First-principles data

fluorinated α-Al2O3(0001), with 5.1 terminal F and 5.1 bridging F per nm², surface Al atom (bonded to 2 F and 2 O; 1.6 Å below the surface's top heavy atom; one of 7 alike) | HSE06 ΔSCF on r2SCAN+rVV10 geometries (remark: its lab check passed, but had no case like this) | aluminum 2p3/2 core-electron binding energy shift (ΔCEBE) from the same level in the substrate: 0.15 eV